Calculated properties

Ca₅CdO₆ (Cm, monoclinic) (+1.5% uniaxial strain along [100]) was studied in PET-OMAD-S (machine-learned potential), where its elastic strain energy equals 1.355 meV per atom and its σ (uniaxial, tension positive) equals 1.843 GPa.
CaPbPt3O8 (R3m) (-1.5% uniaxial strain along [11-20]) was studied in LDA, where its V/N equals 13.4 Å³/atom.
AlPd₆Au (P4/mmm, tetragonal) was studied in SevenNet-0 (machine-learned potential) (remark: without LO-TO splitting), where its highest optical phonon frequency at Γ equals 189 cm^-1.
An ultrathin sheet of Sn₂GeSe₆ (+3% biaxial strain in its plane) was studied in GGA-PBE, where its harmonic average of the effective mass of holes over crystal directions equals 0.361 m_e, its elastic strain energy equals 17.60 meV per atom and its average in-plane stress σ2D (+ tensile, − compressive) equals 2.074 N/m.
Within r²SCAN, SnSi₂Ge₃ (I4̄m2, tetragonal) is found to have an effective mass of electrons of 0.08 m_e.
Bi₂TiFeO₆ (Amm2, orthorhombic) (-1.5% biaxial strain in the (001) plane) was studied in MACE-MPA-0 (machine-learned potential), where its elastic strain energy equals 4.087 meV per atom and its mean in-plane stress (negative in compression) equals -2.731 GPa.
Mn₂Ni₄InGa (R3̄m, rhombohedral) (-1.2% uniaxial strain along [1-100]) was studied in PET-OMat-S (machine-learned potential), where its V/N equals 12.9 Å³/atom.
Within MACE-MPA-0 (machine-learned potential), HfVNb₂N₄ (Pmm2, orthorhombic) is found to have a bulk modulus of 253 GPa.
Within MACE-MPA-0 (machine-learned potential), Fe₃ScC (Pm3̄m, cubic) (on the lattice of Fe3AlC) is found to have a GH of 74.77 GPa, a modulus of elasticity (Hill average) of 202.3 GPa, an elastic tensor component C11 of 393.6 GPa, an elastic tensor component C12 of 148.0 GPa, an elastic tensor component C44 of 53.00 GPa and a polycrystalline Poisson's ratio ν (Hill average) of 0.353.
TiPd₄AlI₂ (Imm2, orthorhombic) (+2.4% biaxial strain in the (001) plane) was studied in PBE+D3(BJ), where its length of lattice vector a equals 3.945 angstrom, its lattice parameter b equals 4.150 angstrom, its c lattice constant equals 19.84 angstrom, its density equals 7.713 g/cm3, its average nearest-neighbor distance equals 2.638 angstrom and its shortest bond length from Pd to its first coordination sphere equals 2.522 angstrom.
Within r²SCAN, RbNbS3 (Amm2) (remark: doubtful: the gap is so narrow that the bands may be inverted) is found to have a harmonic average of the effective mass of holes over crystal directions of 0.600 m_e.
Within GGA-PBEsol, TiNbN₂ (P6̄m2, hexagonal) (at 4 GPa) (remark: without LO-TO splitting) is found to have a highest optical phonon frequency at Γ of 697 cm^-1.